First-principles data

CuNbVO6 (P1) by MACE-MPA-0 (machine-learned potential) -> θD^el 319.0 K
TiTaWPt (F-43m) by PBEsol -> θD^el 316.1 K